- O at the fcc Cu Σ13(431)[-111] STGB, 1.02 solute atoms per nm²: RPBE (remark: the same calculation in r2SCAN missed its lab check) lowest segregation energy E_seg,min with respect to the most stable solute site in bulk Cu (negative if bound) -1.05 eV